First-principles data

r2SCAN+rVV10 run on As₉F in P3̄ finished: calculated Eg = 1.05 eV
r2SCAN+U run on MoNi₂O₆ in C222 finished: magnetic moment per atom = 0.00 μB per atom
r2SCAN run on Cu2NbO3 in Pca21 finished: ΔEf = -1.78 eV atom⁻¹
r2SCAN run on Sr₃Ba₂O₅ in R3̄m finished: density ρ = 5.56 g/cm³, energy relative to competing phases = 13 meV/atom, atomisation energy per atom = 5.24 eV atom⁻¹
r2SCAN+rVV10 run on RuSc₂FeTe₆ in Pmn2₁ finished: density ρ = 6.58 g/cm³, energy relative to competing phases = 161 meV/atom, atomisation energy per atom = 4.21 eV atom⁻¹, DOS(EF) = 0.28 per eV per atom
r2SCAN0 run on Na₂Se₂O₇ in P1̄ finished: mean atomic volume = 13.8 Å³/atom
PBEsol run on BiPt3O4 in Pm-3n, (221) surface finished: specific surface energy = 0.41 J/m²
r2SCAN+U run on Ti₂Zn₂O₅ in C2/m finished: mean atomic volume = 11.9 Å³/atom
r2SCAN run on Li2B2Se5 in C2/c finished: calculated Eg = 1.96 eV
PBEsol run on CrMgY₂C₂N₂ in P6₃/mmc finished: density ρ = 5.21 g/cm³, energy relative to competing phases = 187 meV/atom, DOS(EF) = 0.12 per eV per atom
r2SCAN+U run on MnRbO₂ in I4̄2d finished: mean atomic volume = 16.9 Å³/atom
r2SCAN run on Mn₂SiO₄ in I4/mmm finished: compression modulus = 210 GPa [expt.: Mn2SiO4 (Pnma): bulk modulus 128 GPa (298 K, isothermal)]
r2SCAN+rVV10 run on Cd₃Pr₂Sb₄ in I4/mmm finished: ΔEf = -0.52 eV atom⁻¹
r2SCAN+U run on Fe₂FrCl₇ in R3̄m finished: density ρ = 2.88 g/cm³, energy relative to competing phases = 309 meV/atom
PBEsol run on AlMn₆Nb₂Ti₃ in P3̄m1 finished: logarithmic average phonon frequency ω_log = 20.4 meV, clean-limit London penetration depth = 92 nm, clean-limit coherence length = 34 nm, relative spread of the superconducting gap Δk across the Fermi surface = 33 %, twice the first moment of the Eliashberg function α²F(ω) = 347 meV²
r2SCAN run on AlHfBO5 in C2/m finished: ΔEf = -3.22 eV atom⁻¹
r2SCAN run on B₂S in I4₁/amd, (112)-oriented surface (remark: may be polar) finished: specific surface energy = 1.87 J/m²
r2SCAN+rVV10 run on AgCoAs in P2₁/m finished: largest atom-resolved magnetic moment = 0.40 Bohr magnetons, magnetization = 0.06 T, spin polarization ratio at the Fermi energy (absolute value) = 26 %
r2SCAN+U+rVV10 run on Zn2VO(PO4)2 in I4cm finished: ΔEf = -2.28 eV atom⁻¹
r2SCAN run on FeMn₄VC₂ in P1̄ finished: density ρ = 6.97 g/cm³, energy relative to competing phases = 188 meV/atom, atomisation energy per atom = 4.70 eV atom⁻¹, DOS(EF) = 0.56 per eV per atom
r2SCAN run on CrNbCs₂As₄ in Fddd, ISPIN = 1 finished: density ρ = 4.16 g/cm³, atomisation energy per atom = 3.13 eV atom⁻¹, DOS(EF) = 1.12 per eV per atom
r2SCAN run on Ni₂CoW in Pmmn finished: shear modulus = 100 GPa, modulus of elasticity = 265 GPa
r2SCAN+rVV10 run on AlCu₃As₂ in P4̄m2 finished: ΔEf = 0.00 eV atom⁻¹
r2SCAN run on Al₄W₂Si in C2/m, (114)-oriented surface finished: WF = 4.48 eV
r2SCAN run on NbZr₂MgO₃N₃ in R3, (101̄4)-oriented surface finished: specific surface energy = 1.52 J/m²
r2SCAN run on Sc2Ni6Ga5 in Pm-3 finished: magnetic moment per atom = 0.00 μB per atom
r2SCAN run on Nb5Co4Ge in C2/m (remark: the magnetic order is undecided) finished: magnetic moment per atom = 0.40 μB per atom
r2SCAN run on MoHf₃N₆ in Pnma finished: magnetic moment per atom = 0.00 μB per atom
r2SCAN run on Al3C in P1 finished: mean atomic volume = 13.8 Å³/atom
r2SCAN run on InCuCa₂ in Fmmm finished: density ρ = 4.15 g/cm³, energy relative to competing phases = 52 meV/atom, atomisation energy per atom = 2.94 eV atom⁻¹, DOS(EF) = 0.44 per eV per atom
r2SCAN run on NiBaTe₃ in Pnma finished: mean atomic volume = 30.1 Å³/atom
r2SCAN run on NiFeSi in F4̄3m finished: density ρ = 5.90 g/cm³, energy relative to competing phases = 217 meV/atom, atomisation energy per atom = 4.83 eV atom⁻¹, DOS(EF) = 0.45 per eV per atom